DFT-r2SCAN predicts that Ta8CoSi3 (space group P422) has a calculated density of 13.84 g cm⁻³, an energy relative to the most stable decomposition products of -13 meV atom⁻¹, a cohesive energy of the solid of 7.40 eV per atom and a DOS(EF) of 0.75 per eV per atom.